Simulation summary

At the r2SCAN meta-GGA level, an O atom (neighbours Ga at 1.93 Å (which has 4 O), Ga at 1.96 Å (4 O), Ga at 1.97 Å (4 O), Ga at 2.13 Å (5 O); 2.21 Å from the defect) at an O vacancy (charge +2; the missing O was bonded to 2 Ga and 1 Zn; nearest metals Ga at 1.8 Å, Zn at 2.0 Å, Ga at 2.1 Å, Ga at 3.3 Å and Ga at 3.7 Å) in low-density a-InGaZnO4 (ρ = 5.53 g/cm³) (remark: not checked against measurements; a learned potential made the glass; without the cell's charged background, about 0.2 eV higher per unit of positive charge; with the core hole its sign may differ) shows an O 1s binding energy shift without final-state effects, relative to the O average in the defect-free film of 1.44 eV and an initial-state O 1s core-level shift (CLS) from the same atom's binding energy in the pristine structure of 1.04 eV.